Calculated properties

Compound & Case & Functional & Lower bound on the imaginary frequency of the transition state [1/cm] \\
\hline
low-cristobalite SiO$_{2}$(101) with 4.9 single silanol groups per square nanometre & reaction O-InMe2* + NH3 → O-InMe(NH2)* + CH4 (co-reactant's ligand exchange; following O-H* + InMe3 → O-InMe2* + CH4; the grafted In is bonded to one O and one OH of the surface), 1.63 nm² cell & r²SCAN+rVV10 & 1051 \\